Calculated properties

1. wurtzite GaN with Ca on 25% of the cation sites and Sn on 25% of the cation sites, stress-free, one quasi-random Ga24Ca12Sn12N48 cell: r2SCAN+rVV10 (remark: not checked against measurements; the gap is narrow, which makes responses unsure) k_t² 6.1 %
2. wz-AlN:Ca,Si with 8.33% Ca and 8.33% Si as percentages of all cation sites, (0001) film at +1% biaxial strain, one quasi-random Al40Ca4Si4N48 cell: r2SCAN+rVV10 (remark: this method missed its lab check) k_t² 9.6 %